(101)-oriented alpha-cristobalite SiO$_2$ with 4.9 Q3 Si-OH surface sites per nm², band of the antisymmetric C-H stretch of CH3 bonded to N (the lower in wavenumber of 2 such; 5 modes per cell) at the reacting site after the step Zr-O-H* + Hf(NMe2)4 → Zr-O-Hf(NMe2)3* + HNMe2 (earlier: ZrCl4 binds at O-H and loses Cl as HCl, then H2O replaces the grafted group's Cl with OH, releasing HCl (three times)), 1.6 nm² supercell | r²SCAN+rVV10 (remark: such values missed their lab check in r2SCAN+rVV10; the product may have lower forms) | lowest harmonic normal-mode frequency within the band: 2966 cm-1 | harmonic frequency ω of the band's highest-frequency mode: 2993 cm-1